DFT results

| Compound | Symmetry | Case | Functional | Result |
|---|---|---|---|---|
| Mg$_3$Ir$_5$Si$_2$ | P4/mbm | - | DFT (r2SCAN) | asymmetry parameter of the electric field gradient at Si 0.86 |
| Pd2AuTe4 | C2/m, no. 12 | - | r2SCAN+rVV10 | asymmetry parameter of the electric field gradient at Pd 0.29; electric field gradient (EFG) V$_{zz}$ at gold nuclei 6.10 ×10²¹ V/m²; asymmetry parameter of the electric field gradient at Au 0.75 |
| La$_2$Pt$_2$In | P4/mbm | - | DFT (r2SCAN) | asymmetry parameter of the electric field gradient at La 0.59; electric field gradient (EFG) V$_{zz}$ at platinum nuclei 28.7 ×10²¹ V/m²; asymmetry parameter of the electric field gradient at Pt 0.51 |
| FeCo$_2$Pt$_3$ | Cmmm | - | DFT (r2SCAN) | asymmetry parameter of the electric field gradient at Fe 0.40 |
| MoNiPt$_6$ | C2/m | - | DFT (r2SCAN) | asymmetry parameter of the electric field gradient at Ni 0.43 |
| Mn$_4$Rh$_4$Pt$_5$ | I4/m | - | DFT (r2SCAN) | asymmetry parameter of the electric field gradient at Rh 0.34 |
| Co$_2$NiPtAl$_4$ | R$\bar{3}$m | - | DFT (r2SCAN) | asymmetry parameter of the electric field gradient at Pt 0.00 |
| RhIrTaO$_6$ | P4$_2$nm | - | DFT (r2SCAN) | asymmetry parameter of the electric field gradient at Ta 0.27 |
| Ca4AgAuN2 | Amm2 | - | DFT (r2SCAN) | asymmetry parameter of the electric field gradient at Ag 0.27; electric field gradient (EFG) V$_{zz}$ at gold nuclei -14.4 ×10²¹ V/m²; asymmetry parameter of the electric field gradient at Au 0.55; magnitude of the Au quadrupole coupling constant 190 MHz; max. NQR freq. (Au) 99.7 MHz |
| FeRuIr$_2$ | I4/mmm | - | DFT (r2SCAN) | asymmetry parameter of the electric field gradient at Fe 0.14; electric field gradient (EFG) V$_{zz}$ at ruthenium nuclei -0.63 ×10²¹ V/m²; asymmetry parameter of the electric field gradient at Ru 0.46; magnitude of the Ru quadrupole coupling constant 7.05 MHz; max. NQR freq. (Ru) 2.04 MHz |
| Hf$_2$ZrIrAg$_2$Al$_3$ | Amm2 | - | DFT (r2SCAN) | asymmetry parameter of the electric field gradient at Hf 0.42 |
| Mg2RhPt5 | Pbam | - | DFT (r2SCAN) | asymmetry parameter of the electric field gradient at Mg 0.13 |
| V$_6$CrPt | Amm2 | - | DFT (r2SCAN) | asymmetry parameter of the electric field gradient at Cr 0.04; electric field gradient (EFG) V$_{zz}$ at platinum nuclei 27.6 ×10²¹ V/m²; asymmetry parameter of the electric field gradient at Pt 0.11 |
| Tl$_2$HgSiSe$_4$ | I$\bar{4}$2m | - | r2SCAN+rVV10 | asymmetry parameter of the electric field gradient at Tl 0.37; electric field gradient (EFG) V$_{zz}$ at mercury nuclei -14.0 ×10²¹ V/m²; asymmetry parameter of the electric field gradient at Hg 0.00; magnitude of the Hg quadrupole coupling constant 131 MHz; max. NQR freq. (Hg) 65.3 MHz |
| Fe$_4$CoPt$_3$ | I4/mmm | - | DFT (r2SCAN) | asymmetry parameter of the electric field gradient at Fe 0.24 |
| Ba$_2$MgIn | Imm2 | - | DFT (r2SCAN) | asymmetry parameter of the electric field gradient at Mg 0.91 |
| RhAuBi$_3$ | P2$_1$/c | - | r2SCAN+rVV10 | asymmetry parameter of the electric field gradient at Rh 0.25; electric field gradient (EFG) V$_{zz}$ at gold nuclei -8.81 ×10²¹ V/m²; asymmetry parameter of the electric field gradient at Au 0.29; magnitude of the Au quadrupole coupling constant 116 MHz; max. NQR freq. (Au) 59.1 MHz |
| LaYAgAu | Amm2 | - | DFT (r2SCAN) | asymmetry parameter of the electric field gradient at La 0.06 |
| Fe$_3$Rh$_2$Pt$_3$ | Immm | - | DFT (r2SCAN) | asymmetry parameter of the electric field gradient at Rh 0.17 |
| Y$_4$CTe$_2$ | C2/m | - | r2SCAN+rVV10 | asymmetry parameter of the electric field gradient at C 0.92; asymmetry parameter of the electric field gradient at Te 0.33 |
| RbPbCo$_2$Cl$_8$ | R$\bar{3}$ | - | r2SCAN+U+rVV10 | asymmetry parameter of the electric field gradient at Rb 0.00; magnitude of the Rb quadrupole coupling constant 0.213 MHz; max. NQR freq. (Rb) 0.106 MHz; asymmetry parameter of the electric field gradient at Pb 0.00 |
| Ta$_2$RuPt | C2/m | - | DFT (r2SCAN) | asymmetry parameter of the electric field gradient at Ru 0.20 |
| Mg2NiIr | P4/mmm | 193Ir Mössbauer spectrum | DFT (r2SCAN) | asymmetry parameter of the electric field gradient at Ir 0.02 |
| HfZr$_2$IrCu$_2$Al$_3$ | Amm2 | - | DFT (r2SCAN) | asymmetry parameter of the electric field gradient at Hf 0.36 |
| ScRuIr$_2$B | P4/mmm | - | DFT (r2SCAN) | asymmetry parameter of the electric field gradient at Ir 0.76; magnitude of the Ir quadrupole coupling constant 311 MHz; max. NQR freq. (Ir) 170 MHz; electric field gradient (EFG) V$_{zz}$ at boron nuclei 0.09 ×10²¹ V/m²; magnitude of the B quadrupole coupling constant 0.087 MHz |
| NbMoRhPt | Pmmm | - | DFT (r2SCAN) | asymmetry parameter of the electric field gradient at Nb 0.43; electric field gradient (EFG) V$_{zz}$ at molybdenum nuclei 1.67 ×10²¹ V/m²; asymmetry parameter of the electric field gradient at Mo 0.56 |
| LaPtAu | C2/m | - | DFT (r2SCAN) | asymmetry parameter of the electric field gradient at La 0.33; electric field gradient (EFG) V$_{zz}$ at platinum nuclei -24.4 ×10²¹ V/m²; asymmetry parameter of the electric field gradient at Pt 0.96 |
| Cs2K2IrO4 | C2/m | - | DFT (r2SCAN) | asymmetry parameter of the electric field gradient at O 0.11 |
| La$_2$MgIr$_2$ | P4/mbm | - | DFT (r2SCAN) | asymmetry parameter of the electric field gradient at La 0.52 |
| CeMgCu$_2$ | P6$_3$/mmc | - | DFT (r2SCAN) | asymmetry parameter of the electric field gradient at Mg 0.04; asymmetry parameter of the electric field gradient at Cu 0.26 |
| CoNi$_8$Ir$_2$ | C2/m | - | DFT (r2SCAN) | asymmetry parameter of the electric field gradient at Co 0.76; electric field gradient (EFG) V$_{zz}$ at iridium nuclei -2.60 ×10²¹ V/m²; asymmetry parameter of the electric field gradient at Ir 0.92 |
| Sc$_2$WIr$_5$B$_2$ | P4/mbm | - | DFT (r2SCAN) | asymmetry parameter of the electric field gradient at B 0.04 |